Zr3Cu4P2 (P-62m) by r2SCAN meta-GGA → interband contribution to ε2 at 3 eV 14, interband contribution to ε2 at 5 eV 10
PtCu5Au6 (Immm) by r2SCAN meta-GGA → interband contribution to ε2 at 0.5 eV 78, interband contribution to ε2 at 0.75 eV 32, interband contribution to ε2 at 1 eV 14, interband contribution to ε2 at 1.25 eV 10, interband contribution to ε2 at 1.5 eV 11, interband contribution to ε2 at 2 eV 11
Y3ScRu4 (P4/mmm) by r2SCAN meta-GGA → interband contribution to ε2 at 0.5 eV 33, interband contribution to ε2 at 0.75 eV 13, interband contribution to ε2 at 1 eV 6.0, interband contribution to ε2 at 1.25 eV 8.0, interband contribution to ε2 at 1.5 eV 8.6, interband contribution to ε2 at 2 eV 11
Li5HgCd4 intermetallic (P4/mmm, No. 123) by r2SCAN meta-GGA → interband contribution to ε2 at 0.5 eV 38, interband contribution to ε2 at 0.75 eV 20, interband contribution to ε2 at 1 eV 22, interband contribution to ε2 at 1.25 eV 22, interband contribution to ε2 at 1.5 eV 21, interband contribution to ε2 at 2 eV 13
Ni5Ga2Al intermetallic (I4/mmm, No. 139) by r2SCAN meta-GGA → interband contribution to ε2 at 0.5 eV 58, interband contribution to ε2 at 0.75 eV 37, interband contribution to ε2 at 1 eV 49, interband contribution to ε2 at 1.25 eV 35, interband contribution to ε2 at 1.5 eV 26, interband contribution to ε2 at 2 eV 15
Y3ThRu4 (R-3m) by r2SCAN meta-GGA → interband contribution to ε2 at 0.5 eV 72, interband contribution to ε2 at 0.75 eV 72, interband contribution to ε2 at 1 eV 39, interband contribution to ε2 at 1.25 eV 26, interband contribution to ε2 at 1.5 eV 18, interband contribution to ε2 at 2 eV 15
Hf5Sn3S (hafnium tin sulfide) (P63/mcm, No. 193) by r2SCAN meta-GGA → interband contribution to ε2 at 3 eV 14, interband contribution to ε2 at 5 eV 12
Sr2CaPd9 (R-3m) by r2SCAN meta-GGA → interband contribution to ε2 at 3 eV 9.5, interband contribution to ε2 at 5 eV 5.1
Ta2VMn (P4/mmm) by r2SCAN meta-GGA → interband contribution to ε2 at 0.5 eV 61, interband contribution to ε2 at 0.75 eV 47, interband contribution to ε2 at 1 eV 36, interband contribution to ε2 at 1.25 eV 28, interband contribution to ε2 at 1.5 eV 26, interband contribution to ε2 at 2 eV 22
Mg2NiIr3Si4 (P-4m2) by r2SCAN meta-GGA → interband contribution to ε2 at 3 eV 9.3, interband contribution to ε2 at 5 eV 6.9
Zr2GaSb (zirconium gallium antimonide) (P21/m, No. 11) by r2SCAN meta-GGA → interband contribution to ε2 at 0.5 eV 57, interband contribution to ε2 at 0.75 eV 44, interband contribution to ε2 at 1 eV 32, interband contribution to ε2 at 1.25 eV 24, interband contribution to ε2 at 1.5 eV 23, interband contribution to ε2 at 2 eV 19
Ti2Pd4Zn3 intermetallic (C2/m, No. 12) by r2SCAN meta-GGA → interband contribution to ε2 at 3 eV 19, interband contribution to ε2 at 5 eV 7.7